Calculations on FeCoNi (space group Imm2) with EAM (force field) yield a lowest optical phonon frequency at Γ (imaginary shown as negative) of 154.8 1/cm.
Calculations on CdZn5S6 (space group P3m1) with SevenNet-0 (machine-learned potential) yield a mean atomic volume of 21.2 A^3/atom.
With DFT-LDA, we obtain for GeSiO4 (space group C2221) (remark: doubtful: it includes the strain energy of another functional's geometry) an enthalpy of formation of -2.36 eV/atom.
Calculations on a neutral missing germanium atom (next to 3 Ge and 1 Si) in Sn3Ge4Si3 (space group No. 8) (30-atom simulation cell) with DFT (r2SCAN) yield an average outward relaxation of the first-neighbor shell around the defect of -0.605 angstrom and a maximum host-atom displacement of 2.269 angstrom.
With DFT (PBEsol), we obtain for InGa2PAs2(100) surface (space group No. 44) (4.1 Å thick layer) a calculated band gap of 1.61 eV.
Calculations on ScInO3(100) surface (space group No. 12) (17.3 Å thick layer) with DFT (PBE) yield a surface energy per unit area of 1.00 J m⁻².
Calculations on NaLiCl2 (space group No. 123) with DFT (PBEsol) yield a static k value of 48.4.
With DFT (PBEsol), we obtain for antimony substituting for lead in PbSiC2 (space group No. 115) (1 out of 8) a unit-cell edge length a of 3.350 angstrom, a c-axis lattice parameter of 4.861 angstrom, an average of the 4 shortest interatomic distances from the doping site of 2.137 angstrom and a change in cell volume per atom of -0.561 %.
With DFT (PBEsol), we obtain for ferroelectric LiNbO3(11-20) surface (space group No. 161) (10.3 Å thick layer) an average nearest-neighbor distance of 1.878 angstrom, a slab thickness between the outermost nuclei of 9.626 angstrom and a closest atom–atom distance of 1.767 angstrom.
With DFT-LDA, we obtain for a neutral O vacancy (site 5 of 6) in HfZr3O8 (space group Pmm2) (24-atom cell, from the pure elements) (remark: doubtful: it includes the strain energy of another functional's geometry) an energy of formation of 6.80 eV.
Calculations on D1a MoNi4(110) surface (4.1 Å thick layer) with DFT (PBE) yield an average nearest-neighbor distance of 2.463 angstrom, a slab thickness between the outermost nuclei of 3.081 angstrom and a closest atom–atom distance of 2.459 angstrom.
Calculations on WGeSi (space group I4mm) with DFT (PBE) yield a DOS near E_F (about ±0.4 eV) of 0.198 states/eV per atom.
With DFT (PBEsol), we obtain for Zn3SSe2(11-20) surface (space group No. 156) (8.0 Å thick layer) an ionization potential of 5.88 eV.
With DFT (PBEsol), we obtain for FeNiB2 (space group No. 26) a DOS near E_F (about ±0.4 eV) of 0.404 states/eV per atom.
With DFT (r2SCAN), we obtain for NaMnP(100) surface (space group No. 129) (5.6 Å thick layer) a calculated band gap of 0.00 eV.
With DFT (PBE), we obtain for gallium substituting for tin (4-fold site) in Sn5C3 (space group No. 215) (1 out of 20) a substitution energy of -0.61 eV.